crystal; symmetry; system; functional; cell volume per atom [Å³ per atom]
Au₂Rb₂Cs₂HCl; No. 10; -; r2SCAN; 40.1
ZrS₂; No. 166; under biaxial strain of +1% in the (0001) plane; r²SCAN+D3(BJ); 23.3
Ca6SiGeO2; Imm2; at 2 GPa; LDA; 19.0
SnCd₄GeO₈; No. 12; under biaxial strain of +1% in the (010) plane; r²SCAN+D3(BJ); 13.3
Al₃In₂As₂Sb₃; No. 160; -; PBEsol; 28.7
SbNO; Cc; -; rVV10; 19.9
Ca3PBr3; Pm-3m; -1.5% uniaxial strain along [001]; PBEsol; 27.6
AcKPH; No. 129; -; mBEEF; 23.1
Zn₃Cd₄S₆Se; No. 160; 4 GPa; HSE06; 22.2
ordered Ge₀.₂₅Si₀.₇₅; No. 115; under biaxial strain of +1.5% in the (001) plane; rSCAN; 21.1
Y₆PO₁₂; No. 148; -; LDA; 12.2
SnCd₃Se₄; No. 121; uniaxially strained by +2% along [100]; HSEsol; 30.1